Simulation summary

## hydroxylated α-Al₂O₃ (0001) with a bridging OH density of 15.3 nm⁻², reaction O-H* + As(NMe2)3 → O-As(NMe2)2* + HNMe2 (first ligand exchange), in-plane supercell area of 1.37 nm²
RPBE//r2SCAN+rVV10 results
remark: not checked against measurements; includes a rearrangement after desorption
ΔE for desorption of the volatile product: -1.51 eV

## NH₂/NH-terminated β-Si₃N₄(0001) (6.0 and 6.0 nm⁻², respectively), reaction N-H* + AlH3(NEtMe2) → N-AlH2(NEtMe2)* + H2 (first ligand exchange), in-plane supercell area of 1.50 nm²
r2SCAN+rVV10 results
remark: not checked against measurements; includes a rearrangement after desorption
ΔE for desorption of the volatile product: -0.25 eV

## α-quartz SiO₂(101̄0) with 7.6 vicinal silanols per nm², etch step (*O)2SiF2 + HF(g) + HF(g) → (*O)SiF3 + *OH + HF(g) (HF breaking the Si-O back bond, with a second HF as the proton's relay; once the site has reacted with 1 HF), simulation cell of 1.31 nm²
RPBE//r2SCAN+rVV10 results
remark: not checked against measurements; a better way to the gas may need less
energy required to desorb the volatile reaction product: -0.10 eV

## otherwise clean InSb(110), reaction C2H5* → H* + C2H4(g) (β-hydride elimination; the group's β H atom goes to a surface Sb atom that is three or more bonds from its site) at two bonded surface atoms (In-C2H5 and bare Sb), 1.80 nm² cell
r2SCAN+rVV10 results
remark: not checked against measurements
energy cost of desorbing the gaseous product from the surface: 0.21 eV